Calculated properties

A Zn atom (bonded to 4 O at 1.90 to 2.05 Å) in low-density amorphous InGaZnO4 (4.75 g/cm³) (defect-free quenched configuration #7) was studied in HSE06 on r²SCAN geometries (remark: such values missed their lab check; a learned potential made the glass), where its C_Q (e²qQ/h) of ⁶⁷Zn equals 23.7 MHz.